First-principles data

When ScYO₃ (R3c) is calculated with mBJ (remark: doubtful), the direction-averaged hole mass m_h (harmonic mean) is 2.961 m_e.

When scheelite-type NaO₄I (ε_biax = +1.5% in the (001) plane) is calculated with GLLB-SC (remark: doubtful), the direction-averaged hole mass m_h (harmonic mean) is 5.654 m_e.

We ran DFT-r2SCAN on Be4Te3Se (P-43m) and found that its direction-averaged hole mass m_h (harmonic mean) is 0.301 m_e.

When GeSi₂N₄ (Cc) (ε_biax = -3% in the (001) plane) is calculated with DFT-PBE (remark: doubtful), the direction-averaged hole mass m_h (harmonic mean) is 1.293 m_e.

We ran DFT-r2SCAN on BaSrHf2O6 (P4/mmm) (-1% uniaxial strain along [010]) (remark: doubtful) and found that its direction-averaged hole mass m_h (harmonic mean) is 1.305 m_e.

We ran DFT-PBEsol on ScTlSe₂ (R3̄m) (uniaxial strain ∥ [0001]: -1.2%) (remark: doubtful: the gap is so narrow that the bands may be inverted) and found that its direction-averaged hole mass m_h (harmonic mean) is 0.205 m_e.

When LaYAl₂O₆ (P4/mmm) is calculated with revPBE, the direction-averaged hole mass m_h (harmonic mean) is 0.828 m_e.

We ran DFT (LDA) on AlB₅N₆ (R32) (ε_biax = -2% in the (0001) plane) and found that its direction-averaged hole mass m_h (harmonic mean) is 0.956 m_e.

When a sheet of Bi2ScSbSe2Te4 (+6% biaxial strain in its plane) is calculated with GLLB-SC, the direction-averaged hole mass m_h (harmonic mean) is 1.165 m_e.

When HfZrO₄ (R3̄m) (cell parameters taken from HfTiO₄) is calculated with DFT-r2SCAN, the direction-averaged hole mass m_h (harmonic mean) is 0.695 m_e.

We ran DFT-PBEsol on GaAl₅P₆ (Cm) (uniaxial strain ∥ [010]: -2.4%) and found that its direction-averaged hole mass m_h (harmonic mean) is 0.317 m_e, its ΔE vs. the undeformed cell is 4.784 meV atom⁻¹ and its uniaxial stress (tension positive) is -3.154 GPa.

We ran GLLB-SC on Ba₂HfZrO₆ (P4/mmm) (pressurized to 1.5 GPa) (remark: doubtful) and found that its direction-averaged hole mass m_h (harmonic mean) is 2.047 m_e.